First-principles data

Ti6AlPb (P-3m1)
functional: DFT-HSE06
formation energy from the elements: -0.19 eV atom⁻¹

Mg2C3 (C2/m), Sb substituting for Mg, 1 in 24
functional: DFT-r2SCAN
substitutional energy: 4.89 eV

monoclinic ScBi₂S₄Cl(010) surface (C2/m), thickness t = 9.8 Å
functional: PET-OMat-S (machine-learned potential)
surface energy γ: 0.54 J/m2

tetragonal Rh₂Ni₂AsP (P4mm)
functional: DFT-PBEsol
lattice parameter a: 3.509 Å
c-axis lattice parameter: 5.989 Å

cubic strontium zirconium oxide (Sr₆ZrO₈) (Fm3̄m)
functional: SevenNet-l3i5 (machine-learned potential)
bulk elastic modulus: 88 GPa

Rh3Cu7 (C2/m), (110) surface, 7.0 Å film
functional: BEEF-vdW
theoretical VBM–CBM gap: 0.00 eV

Sc3Hf2Sb3 (P63/mcm), Bi substituting for Sb, 1 in 12
functional: rSCAN
mean density of states in a window of roughly ±0.4 eV centred on EF: 0.605 states/eV per atom

W4Ni9 (R-3m), neutral W vacancy (16-fold site), 52-atom cell, Ni-rich
functional: DFT-PBEsol
E_form: 3.29 eV

LuSbI6 (C2), sheet, 1 layer
functional: optB88-vdW
ionization potential: 6.34 eV

ZrTa2MoS8 (Pmm2)
functional: vdW-DF-C09
remark: doubtful: it includes the strain energy of another functional's geometry
formation energy from the elements: -1.41 eV atom⁻¹

tetragonal Pd-Ni-Au compound PdNiAu₆ (I4/mmm)
functional: DFT-HSE06
remark: doubtful: it includes the strain energy of another functional's geometry
formation energy from the elements: 0.03 eV atom⁻¹

tetragonal yttrium manganese iron germanide (YMnFeGe₂) (I4̄m2), (100) facet, thickness t = 5.8 Å
functional: DFT-r2SCAN
theoretical VBM–CBM gap: 0.00 eV

tetragonal Sc₈As₃PSb₄ (I4/mmm)
functional: DFT-PBEsol
mean density of states in a window of roughly ±0.4 eV centred on EF: 0.173 states/eV per atom
Voigt–Reuss–Hill shear modulus: 45.55 GPa
modulus of elasticity (Hill average): 115.2 GPa
highest phonon frequency at q = 0 for the cell used in the calculation: 290.1 cm⁻¹
E_mix (ref. Sc₂AsSb and Sc₂PSb, both P4/mmm): -0.613 meV atom⁻¹
Poisson's ratio (Voigt–Reuss–Hill average): 0.264

LaZnSi (P-6m2), (11-20) surface, 23.0 Å film
functional: DFT-r2SCAN
mean density of states in a window of roughly ±0.2 eV centred on EF: 0.723 states/eV per atom

monoclinic lead tetragermanate (C2), point defect Hᵢ⁰, 28 atoms per supercell
functional: DFT-HSE06
theoretical width of the largest electronic gap close to EF: 5.150 eV
theoretical ε(lowest unoccupied) − ε(highest occupied): 0.000 eV

orthorhombic Pb₄Se₃Te (Imm2), point defect Sb(Pb) (site 2 of 3), substitution level 1/16
functional: DFT-PBEsol
remark: doubtful
substitutional energy: 1.00 eV

orthorhombic scandium orthovanadate (Cmcm)
functional: MACE-MPA-0 (machine-learned potential)
Voigt–Reuss–Hill shear modulus: 42.41 GPa
modulus of elasticity (Hill average): 107.6 GPa
Poisson's ratio (Voigt–Reuss–Hill average): 0.268
aggregate compressional wave velocity VP: 6.448 km/s
transverse elastic wave velocity in the polycrystal: 3.630 km/s
elastic Debye temperature θD: 501.9 K

tetragonal Y-Au-Al compound Y₃Au₂Al (P4/mmm), point defect Al(Au)⁰, 24-atom supercell, elemental reference states
functional: r²SCAN+SOC
remark: doubtful: it includes the strain energy of another functional's geometry
E_form: 1.12 eV

antifluorite Mg2Ge (Fm-3m), neutral Mg-on-Ge antisite, 24-atom cell, Ge-rich
functional: DFT-r2SCAN
E_form: 3.75 eV

monoclinic Pd₈SbP₂(100) surface (C2/m), thickness t = 7.1 Å
functional: HSEsol
WF: 4.84 eV

Si (P21/m), (100) surface, 14.2 Å film, hydrogen-capped
functional: DFT-HSE06
theoretical direct band gap: 1.454 eV
γ (relative to bulk and molecular H₂): 0.077 J/m2
measured: bulk Si (phase not stated): smallest direct gap = 3.4 eV (4.2 K, at the Γ point)

P2S3 (Pnma)
functional: HSE06+D3(BJ)
theoretical VBM–CBM gap: 1.40 eV

cubic W-Ru-Zn compound WRu₂Zn (Fm3̄m)
functional: r²SCAN+SOC
formation energy from the elements: -0.17 eV atom⁻¹

orthorhombic Ge₃Si(010) surface (Pmc2₁), H-passivated thin film, t = 6.9 Å
functional: DFT-HSE06
theoretical direct band gap: 1.743 eV